ZnPtSeTe (P4/mmm, tetragonal), -2.4% uniaxial strain along [110]
functional: r2SCAN meta-GGA
remark: doubtful
ΔE vs. the undeformed cell: 7.542 meV/atom

Sc3Al2InN6 (P-1), P-1 order with 43% unlike pairs
functional: PET-OMAD-S (machine-learned potential)
transverse elastic wave velocity in the polycrystal: 5.143 km/s
Θ_D (elastic): 773.9 K

NbZrSrBaO6 (F-43m, cubic), +1.6% biaxial strain in the (110) plane, other dimensions held
functional: DFT (PBEsol)
avg. NN distance r_NN: 2.211 angstrom
d_min(Sr–first shell): 2.897 angstrom
maximum first-shell bond length around strontium: 2.958 angstrom

TiTaHf2O8 (Pmm2, orthorhombic)
functional: DFT (PBEsol)
highest spin magnetic moment among all atomic sites: 0.467 μ_B

NbTaO5 (P2/m, monoclinic)
functional: PBE0@PBE
computed minimum vertical band gap: 5.265 eV

AlIn4NP4 (R3m, rhombohedral)
functional: r2SCAN meta-GGA
mean atomic volume: 22.6 A^3/atom

SrCdF4 (R-3m)
functional: DFT (PBEsol)
softest optical mode frequency at q = 0 (negative if unstable): 83.70 cm-1
average electronic part of the relative permittivity: 2.572
n_∞ (orientational average): 1.604
birefringence (n_e − n_o): -0.009

zinc-blende CuCl (F-43m), started as zinc blende
functional: PBEsol+D3
remark: doubtful: it includes the strain energy of another functional's geometry
energy difference ΔE with respect to the wurtzite phase: 2.83 meV/atom

V2NaS4 (P2/m, monoclinic)
functional: MACE-MPA-0 (machine-learned potential)
bulk modulus B_0: 35 GPa

GaInSe3 (R32, rhombohedral)
functional: r2SCAN meta-GGA
E_f: -0.55 eV atom⁻¹

ordered Hg0.5Zn0.5Te (P3m1, trigonal), P3m1 order with 17% unlike pairs
functional: DFT (PBE)
total energy with respect to the P3m1 configuration with 33% unlike-atom pairs: -0.442 meV/atom

Co5Y (P6/mmm, hexagonal), -1% biaxial strain in the (0001) plane
functional: SevenNet-l3i5 (machine-learned potential)
ΔE vs. the undeformed cell: 1.810 meV/atom
average in-plane normal stress (+ tensile, − compressive): -2.130 GPa